Calculated properties

When Ti:Hf0.5Zr0.5O2 in the antipolar Pbca phase, 12.5 cation% Ti (epitaxially strained to the (001) plane of the polar phase at +2% biaxial strain, in its own lowest-energy orientation, single Hf14Zr14Ti4O64 SQS) is calculated with HSE06 on r²SCAN+rVV10 geometries (remark: not checked against measurements), the highest filled level relative to the polar Pca21 film's (aligned at the anions) is -0.01 eV and the lowest empty level relative to the polar Pca21 film's (aligned at the anions) is -0.16 eV.
When (Al, Ta) co-doped monoclinic Hf0.5Zr0.5O2 (P21/c) with 6.25% Al and 6.25% Ta on the cation sites (epitaxially strained to the (001) plane of the polar phase at -2% biaxial strain, in its own lowest-energy orientation, single Hf14Zr14Al2Ta2O64 SQS) is calculated with HSE06 on r²SCAN+rVV10 geometries (remark: not checked against measurements), the highest filled level relative to the polar Pca21 film's (aligned at the anions) is -0.06 eV and the lowest empty level relative to the polar Pca21 film's (aligned at the anions) is -0.20 eV.
When tetragonal (P42/nmc) ZrO2 with uncompensated vacancies on 3.12% of the O sites (clamped to the polar phase's (111) plane at 0% biaxial strain, in its own lowest orientation, Zr32O62 cell) is calculated with HSE06 on r²SCAN+rVV10 geometries (remark: not checked against measurements), the highest filled level relative to the polar Pca21 film's (aligned at the anions) is 0.49 eV and the lowest empty level relative to the polar Pca21 film's (aligned at the anions) is 0.17 eV.
When P42/nmc HfO2 containing 3.12% uncompensated V_O per O site (coherent with the polar phase's (111) plane at 0% biaxial strain, in its own energetically preferred orientation, Hf32O62 simulation cell) is calculated with HSE06 on r²SCAN+rVV10 geometries (remark: not checked against measurements), the highest filled level relative to the polar Pca21 film's (aligned at the anions) is 0.33 eV and the lowest empty level relative to the polar Pca21 film's (aligned at the anions) is 0.14 eV.
We ran HSE06 on r²SCAN+rVV10 geometries on Pca2₁ ZrO2 with 6.25% Ga on cation sites, compensated by vacancies on 1.56% of O sites (epitaxially strained to the (001) plane of the polar phase at -1% biaxial strain, in its own lowest-energy orientation, single Zr30Ga2O63 SQS) (remark: not checked against measurements) and found that its highest filled level relative to the polar Pca21 film's (aligned at the anions) is 0.00 eV and its lowest empty level relative to the polar Pca21 film's (aligned at the anions) is 0.00 eV.
We ran HSE06 on r²SCAN+rVV10 geometries on Sn:Hf0.5Zr0.5O2 in the antipolar Pbca phase, 6.25 cation% Sn (epitaxially strained to the (001) plane of the polar phase at -2% biaxial strain, in its own lowest-energy orientation, single Hf15Zr15Sn2O64 SQS) (remark: not checked against measurements) and found that its highest filled level relative to the polar Pca21 film's (aligned at the anions) is -0.12 eV and its lowest empty level relative to the polar Pca21 film's (aligned at the anions) is -0.21 eV.
We ran HSE06 on r²SCAN+rVV10 geometries on Gd-doped monoclinic Hf0.5Zr0.5O2 (P21/c) with Gd on 12.5% of cation sites and charge-compensating vacancies on 3.12% of O sites (epitaxially strained to the (111) plane of the polar phase at +2% biaxial strain, in its own lowest-energy orientation, single Hf14Zr14Gd4O62 SQS) (remark: not checked against measurements; the polar phase is strongly distorted; 4f levels left out) and found that its highest filled level relative to the polar Pca21 film's (aligned at the anions) is -0.16 eV and its lowest empty level relative to the polar Pca21 film's (aligned at the anions) is -0.21 eV.
We ran HSE06 on r²SCAN+rVV10 geometries on Pca2₁ HfO2 with 6.25% Sc on cation sites, compensated by vacancies on 1.56% of O sites (epitaxially strained to the (111) plane of the polar phase at -3% biaxial strain, in its own lowest-energy orientation, single Hf30Sc2O63 SQS) (remark: not checked against measurements) and found that its highest filled level relative to the polar Pca21 film's (aligned at the anions) is -0.01 eV and its lowest empty level relative to the polar Pca21 film's (aligned at the anions) is 0.00 eV.